Computed values

PBE+U run on tetragonal Ba₃Mn₂O₇ (space group I4/mmm) finished: maximum local spin moment = 3.490 μ_B